{"formula": "a CuInP2S6-type monolayer of CuInP2S6", "case": "at -2% biaxial strain, uniform polarization reversal at fixed lattice", "xc": "HSE06 on r2SCAN+rVV10 geometries", "remark": "not checked against measurements; not at this method's own saddle", "switching barrier [meV per 10-atom cell]": 165.56}